Within DFT-r2SCAN, Ti substituting for Ca in cubic CaSiO3 perovskite (Pm-3m) (1 in 8) is found to have a ΔE_sub of 3.77 eV.